* MnI4 in P-1: PBEsol+DMFT maximum long-time d-shell magnetic moment in the paramagnetic phase 3.733 μ_B, instantaneous d-shell moment (maximum over sites) 3.907 μ_B
* Pd4AgSn, film with its surfaces parallel to the (100) planes, with a thickness of about 8 Å, orientation given in the ordered crystal's own axes: TM density of states N(E) averaged over approximately E_F ± 0.2 eV 0.484 states/eV per atom
* V4Pt(10-11) slab in R-3m, #166, 7.0 Å thick layer: r2SCAN meta-GGA calculated electronic band gap 0.00 eV
* orthorhombic nickel germanide(001) slab, 8.6 Å thick layer: DFT-LDA (remark: doubtful: it includes the strain energy of another functional's geometry) surface formation energy 1.83 J/m²
* Ni3Sb in Pm-3n, neutral Sb-on-Ni antisite, 32-atom cell, Ni-rich: WC (remark: doubtful: it includes the strain energy of another functional's geometry) formation energy E_f 2.02 eV
* HgAl2SeTe3 in P1, #1, S at the Se position, substituted fraction x = 1/5: HSE06 hybrid DFT substitutional energy -0.15 eV
* Al5PAsSb3 in Imm2, (010) surface, 6.3 Å film: DFT (PBEsol) (remark: doubtful) workfunction 4.91 eV
* BaPd2GeAs in I4/mmm, (100) surface, 6.6 Å film: PET-OMAD-S (machine-learned potential) surface formation energy 0.93 J/m²
* K4Ru2OCl10 in I4/mmm, Se substituting for Cl (1-fold site), 1 in 20: HSE06 hybrid DFT lattice parameter a 7.277 Å, lattice constant c 17.28 Å, d_avg (doped site to nearest atom) 2.339 Å, per-atom volume change ΔV/V_0 0.769 %
* Po2Bi2Se in R-3m: HSE06+D3(BJ) calculated largest gap near E_F 0.265 eV, calculated E_LUMO − E_HOMO 0.265 eV
* TiTaO4(001) slab in P2/c, #13, 5.0 Å thick layer: DFT (PBEsol) density of states N(E) averaged over approximately E_F ± 0.2 eV 0.307 states/eV per atom, spin polarization near the Fermi level 18.76 %, maximum atom-resolved spin moment 0.287 μ_B
* Pd2AuSi4 in R-3m, #166: PET-OMAD-S (machine-learned potential) VRH shear modulus G 28.60 GPa, E_Hill 80.36 GPa, single-crystal elastic constant C11 168.9 GPa, single-crystal elastic constant C12 128.2 GPa, single-crystal elastic constant C13 108.4 GPa, single-crystal elastic constant C33 248.8 GPa